[r²SCAN] SrMgZnSn₂ (P4/nmm, no. 129): interband contribution to ε_2 at 3 eV = 18, interband contribution to ε_2 at 5 eV = 5.0
[r²SCAN] ScCu₅Al₂ (P4/mmm, no. 123): interband contribution to ε_2 at 3 eV = 14, interband contribution to ε_2 at 5 eV = 6.4
[r²SCAN] PrIr₂B₂ (Fddd, no. 70): interband contribution to ε_2 at 3 eV = 17, interband contribution to ε_2 at 5 eV = 8.5
[r²SCAN] LaRhCu (Imma, no. 74): interband contribution to ε_2 at 0.5 eV = 49, interband contribution to ε_2 at 0.75 eV = 45, interband contribution to ε_2 at 1 eV = 45, interband contribution to ε_2 at 1.25 eV = 39, interband contribution to ε_2 at 1.5 eV = 29, interband contribution to ε_2 at 2 eV = 21
[r²SCAN] Ca2Cu3AgGe4 (P-4m2): interband contribution to ε_2 at 0.5 eV = 56, interband contribution to ε_2 at 0.75 eV = 33, interband contribution to ε_2 at 1 eV = 24, interband contribution to ε_2 at 1.25 eV = 26, interband contribution to ε_2 at 1.5 eV = 20, interband contribution to ε_2 at 2 eV = 7.6
[r²SCAN] Tm₂Pt (Pnma, no. 62): interband contribution to ε_2 at 0.5 eV = 74, interband contribution to ε_2 at 0.75 eV = 39, interband contribution to ε_2 at 1 eV = 22, interband contribution to ε_2 at 1.25 eV = 15, interband contribution to ε_2 at 1.5 eV = 13, interband contribution to ε_2 at 2 eV = 18
[r²SCAN] TlMnSe₂ (R-3m, no. 166): interband contribution to ε_2 at 0.5 eV = 42, interband contribution to ε_2 at 0.75 eV = 24, interband contribution to ε_2 at 1 eV = 12, interband contribution to ε_2 at 1.25 eV = 10, interband contribution to ε_2 at 1.5 eV = 6.9, interband contribution to ε_2 at 2 eV = 7.3
[r²SCAN] Mg₃ZrZn₄ (P4/mmm, no. 123): interband contribution to ε_2 at 3 eV = 18, interband contribution to ε_2 at 5 eV = 5.5
[r²SCAN] BaPdAuGa2 (P4/nmm): interband contribution to ε_2 at 0.5 eV = 66, interband contribution to ε_2 at 0.75 eV = 53, interband contribution to ε_2 at 1 eV = 46, interband contribution to ε_2 at 1.25 eV = 28, interband contribution to ε_2 at 1.5 eV = 21, interband contribution to ε_2 at 2 eV = 14
[r²SCAN] Sc2HfRh3Si3 (Amm2): interband contribution to ε_2 at 3 eV = 19, interband contribution to ε_2 at 5 eV = 8.6
[r²SCAN] Fe₃Ni (Immm, no. 71): interband contribution to ε_2 at 3 eV = 14, interband contribution to ε_2 at 5 eV = 5.7
[r²SCAN] BaAgAu₂Zn₂ (P-3m1, no. 164): interband contribution to ε_2 at 0.5 eV = 41, interband contribution to ε_2 at 0.75 eV = 44, interband contribution to ε_2 at 1 eV = 31, interband contribution to ε_2 at 1.25 eV = 30, interband contribution to ε_2 at 1.5 eV = 22, interband contribution to ε_2 at 2 eV = 13
[r²SCAN] YRhZn₂ (Cmcm, no. 63): interband contribution to ε_2 at 0.5 eV = 72, interband contribution to ε_2 at 0.75 eV = 50, interband contribution to ε_2 at 1 eV = 38, interband contribution to ε_2 at 1.25 eV = 34, interband contribution to ε_2 at 1.5 eV = 25, interband contribution to ε_2 at 2 eV = 14
[r²SCAN] Ca₂AuAl (Amm2, no. 38): interband contribution to ε_2 at 3 eV = 4.7, interband contribution to ε_2 at 5 eV = 4.2
[r²SCAN] Sr₂AgAu₆Ge (C2/m, no. 12): interband contribution to ε_2 at 0.5 eV = 68, interband contribution to ε_2 at 0.75 eV = 47, interband contribution to ε_2 at 1 eV = 38, interband contribution to ε_2 at 1.25 eV = 27, interband contribution to ε_2 at 1.5 eV = 23, interband contribution to ε_2 at 2 eV = 15
[r²SCAN] Hf₄AlGe (P4/mcc, no. 124): interband contribution to ε_2 at 0.5 eV = 47, interband contribution to ε_2 at 0.75 eV = 29, interband contribution to ε_2 at 1 eV = 26, interband contribution to ε_2 at 1.25 eV = 24, interband contribution to ε_2 at 1.5 eV = 18, interband contribution to ε_2 at 2 eV = 14
[r²SCAN] NbVPd (P-1, no. 2): interband contribution to ε_2 at 3 eV = 20, interband contribution to ε_2 at 5 eV = 10
[r²SCAN] Y3Mg3Ir2Ag (P-62m): interband contribution to ε_2 at 3 eV = 11, interband contribution to ε_2 at 5 eV = 4.3
[r²SCAN] BaNiP (Cmce, no. 64): interband contribution to ε_2 at 3 eV = 8.4, interband contribution to ε_2 at 5 eV = 6.3
[r²SCAN] CuZn5 (Amm2): interband contribution to ε_2 at 3 eV = 18, interband contribution to ε_2 at 5 eV = 3.5
[r²SCAN] Ca5Ga4 (C2/m): interband contribution to ε_2 at 0.5 eV = 59, interband contribution to ε_2 at 0.75 eV = 30, interband contribution to ε_2 at 1 eV = 16, interband contribution to ε_2 at 1.25 eV = 20, interband contribution to ε_2 at 1.5 eV = 22, interband contribution to ε_2 at 2 eV = 15
[r2SCAN+rVV10] Pt₂SbTe₂ (P6₃/mmc, no. 194): interband contribution to ε_2 at 3 eV = 14, interband contribution to ε_2 at 5 eV = 6.8
[r²SCAN] LuCd2 (P6/mmm): interband contribution to ε_2 at 0.5 eV = 18, interband contribution to ε_2 at 0.75 eV = 11, interband contribution to ε_2 at 1 eV = 16, interband contribution to ε_2 at 1.25 eV = 22, interband contribution to ε_2 at 1.5 eV = 20, interband contribution to ε_2 at 2 eV = 11
[r²SCAN] LaMgAg (P-62m, no. 189): interband contribution to ε_2 at 0.5 eV = 94, interband contribution to ε_2 at 0.75 eV = 53, interband contribution to ε_2 at 1 eV = 31, interband contribution to ε_2 at 1.25 eV = 27, interband contribution to ε_2 at 1.5 eV = 25, interband contribution to ε_2 at 2 eV = 14